* single Mn adatom at a close-packed step on vicinal Ag(100): transition-state theory on PBEsol with r2SCAN+rVV10's prefactor (remark: the same calculation in r2SCAN+rVV10 missed its lab check on barriers; the prefactor is assumed, and may be tenfold off) rate per path of descending the step by exchange (25 °C) 1.7e+06 s⁻¹, rate per path of descending the step by exchange (100 °C) 3.1e+07 s⁻¹, rate per path of descending the step by exchange (250 °C) 8.7e+08 s⁻¹, rate per path of descending the step by exchange (400 °C) 5.5e+09 s⁻¹
* Ru(0001), with a quarter layer of O in hcp hollows (2×2), C atom (bonded to 3 H and C; one of 6 alike) of intact adsorbed SiH2(NHtBu)2, coverage 0.57 per nm²: RPBE ΔSCF on r2SCAN+rVV10 geometries (remark: not checked against measurements; at best metastable, as a reacted form is lower) core-level C 1s binding-energy shift (relative to C bonded to 3 H and C in gaseous SiH2(NHtBu)2, after adding the adsorbate-free surface's work function) -0.68 eV
* amorphous Ga-Zn mixed oxide with a molar Ga-to-Zn ratio of 1:2, O atom (bonded to 4 Zn; 2.53 Å from the defect) at interstitial H (charge +1; as a hydroxyl; nearest metals Zn at 2.4 Å, Zn at 2.4 Å, Zn at 2.4 Å, Ga at 2.6 Å and Zn at 2.8 Å): r²SCAN (remark: such values missed their lab check; a learned potential made the glass; includes a lasting rearrangement of the glass) quadrupole coupling C_Q of ¹⁷O -1.33 MHz, field-gradient asymmetry η 0.56
* hydroxylated monoclinic ZrO2(-111), with 2.3 terminal OH, 2.3 bridging OH and 2.3 H2O per nm², etch step *Zr + *OH + HF(g) + HF(g) → *Zr-F + HF(g) + H2O(g) (HF turning OH into H2O, with a second HF as the proton's relay), 1.33 nm² cell: r2SCAN+rVV10 (remark: not checked against measurements; a higher saddle may lie on the way; a lower path may exist; the saddle covers only a later part of the step) activation barrier (from the start of the path) 0.25 eV, transition-state energy (relative to the separated reactants) -1.83 eV, overall barrier (largest rise from any state to a later one, desorption included) 1.56 eV